{"compound": "bulk crystalline Al2O3", "space_group": "R-3c", "system": "etch reaction 1/2 Al2O3(s) + 3 HCl(g) + 2 CO(g) → AlCl3(CO)2(g) + 1.5 H2O(g)", "method": "r2SCAN+rVV10", "remark": "the last uptake includes an O atom's return to its site", "ΔE_rxn per atom removed (overall reaction) [eV]": 0.57}
{"compound": "bulk crystalline NiCl2", "space_group": "R-3m", "system": "etch reaction NiCl2(s) + 2 iPrOH(g) → Ni(OiPr)2(g) + 2 HCl(g)", "method": "HSE06-D3(BJ)//r2SCAN+rVV10", "remark": "only r2SCAN+rVV10 has a lab check's verdict", "ΔE_rxn per atom removed (overall reaction) [eV]": 4.05}